breaking of the Ge-Si bond in a cluster model of SiGe, Ge(SiH3)(OH)2-SiH3, on reaction with F⁻ in the aqueous phase, no further explicit waters, etchant at 1 mol/L, associative path by ωB97M-V/SMD//B3LYP-D4 (remark: this method missed its lab check; with so few waters the separated reactants lie too high, so the etchant seems too reactive) -> product-complex free energy at 25 °C, referenced to the free reactants -34.4 kJ/mol